Simulation summary

Crystal, Space group, Theory, Remark, Result
orthorhombic Ti2Ni2Si, "Immm, no. 71", r2SCAN meta-GGA, -, N(E) within ~0.2 eV of E_F 0.836 states/eV per atom; direction-averaged Drude plasma frequency 3.841 eV; ⟨ρλ⟩ (orientational average) 11.20 10⁻¹⁶ Ω m²
cubic Mg6PbO8, "Fm-3m, no. 225", PBEsol+D3(BJ), without LO-TO splitting, top zone-centre optical mode 604 cm-1